{"compound": "(110)-oriented tungsten with 7.1 × 10¹⁴ chlorine atoms/cm² added to its bare surface", "system": "recoil ejection of WCl2 from the surface, kick along the outward normal to the group WCl2 as a whole with ligands that it shared with its neighbours, which has 10 W-W and 4 Cl-W bonds to the surface and whose W lies 1.93 Å below the highest atom, 0.85 nm² cell at 0 K", "method": "r2SCAN meta-GGA", "average W-W bond length to the surface before the kick [Å]": 2.91, "mean Cl–W anchoring bond length, pre-kick [Å]": 2.52, "mean internal W-Cl bond length of the group before the kick [Å]": 2.67, "group Bader charge q_Bader before recoil [e]": -0.93, "pre-kick Bader charge of the kicked W [e]": 0.23, "pre-recoil average Bader net charge of the tungsten atoms bonded to it [e]": 0.16}